Simulation summary

- HfO2 (Pca21), Ti on Hf's site, charge +1, spin 1/2, about C1 symmetry, nucleus: Hf with 7 O at 2.09 to 2.23 Å, 2.13 Å from the atom with the most spin: r2SCAN on HSE06 geometries (remark: hardly checked against measurements for such a metal; a lower, rearranged state exists; the electron may be partly the host's own; the isotropic part lacks core polarization) isotropic hyperfine coupling constant of ¹⁷⁷Hf -16.6 MHz, ¹⁷⁷Hf anisotropic hyperfine parameter b (A∥ = a + 2b) -0.47 MHz